First-principles data

cubic ZrPdAuSn [No. 216], with the lattice vectors of ZrPdCuSn
functional: WC
density of states within about 0.2 eV of the Fermi level: 0.359 states/eV per atom

Ru2RhAl3 [Cmmm]
functional: LDA
density of states within about 0.2 eV of the Fermi level: 0.669 states/eV per atom

hexagonal Ni3Ge [No. 194], uniaxial strain ε = -1.2% along [1-100]
functional: r²SCAN
density of states within about 0.2 eV of the Fermi level: 0.678 states/eV per atom
energy relative to the unstrained cell: 1.282 meV/atom
uniaxial stress, positive in tension: -3.013 GPa

hexagonal CaAuAl [No. 189]
functional: OFR2
density of states within about 0.2 eV of the Fermi level: 0.570 states/eV per atom

orthorhombic ordered Sn0.5Ge2.5C [No. 35]
functional: HSE
density of states within about 0.2 eV of the Fermi level: 0.056 states/eV per atom

NbCu2Zn3 [P4/mmm]
functional: AM05
density of states within about 0.2 eV of the Fermi level: 0.367 states/eV per atom

tetragonal Hf3CO2 [No. 139]
functional: BEEF-vdW
density of states within about 0.2 eV of the Fermi level: 0.373 states/eV per atom

NbW2 [C2/m]
functional: GGA-PBEsol
density of states within about 0.2 eV of the Fermi level: 0.455 states/eV per atom

tetragonal CaMgZn2Al [No. 119]
functional: LDA
density of states within about 0.2 eV of the Fermi level: 0.501 states/eV per atom

tetragonal Nb2RuMo2 [No. 139]
functional: LAK
density of states within about 0.2 eV of the Fermi level: 0.669 states/eV per atom

orthorhombic BaPdBi2 [No. 63]
functional: optB88-vdW
density of states within about 0.2 eV of the Fermi level: 0.329 states/eV per atom

VWRhPd [Pmmm]
functional: GGA-PBEsol
density of states within about 0.2 eV of the Fermi level: 0.605 states/eV per atom
mean Fermi velocity: 5.189 10⁵ m/s
shear modulus (Hill average): 139.3 GPa
Young's modulus (Hill average): 357.3 GPa
Poisson's ratio (Hill average): 0.282
longitudinal speed of sound in a polycrystal: 5.903 km/s